Calculations on a (010)-oriented ordered Mg₀.₅Zn₀.₅O surface (#26) (t_film = 16.8 Å) with DFT-PBEsol yield an ionization potential of 5.16 eV. Calculations on a (110)-oriented chalcopyrite MgSiN₂ surface (#122) (t_film = 8.1 Å) with DFT-PBE yield an ionization potential of 5.28 eV. Calculations on a two-dimensional crystal of ordered W₀.₅Mo₀.₅Te₂ (#51) (2 layers thick) with WC yield an ionization potential of 4.75 eV. Calculations on a (112̄0)-oriented hexagonal LiO surface (t_film = 7.9 Å) with PW91 yield an ionization potential of 4.56 eV. Calculations on a sheet of HfSTe with rSCAN yield an ionization potential of 4.76 eV. With DFT (r2SCAN), we obtain for the (010) surface of Sc4AlN5 (Immm) (8.9 Å film) an ionization potential of 3.78 eV. Calculations on the (0001) surface of β-Si3N4 (P63/m) (5.9 Å film) with DFT-PBE yield an ionization potential of 6.15 eV. With DFT-PBE, we obtain for a (112̄0)-oriented ZnSiP₂ surface (#160) (t_film = 7.5 Å) an ionization potential of 5.30 eV.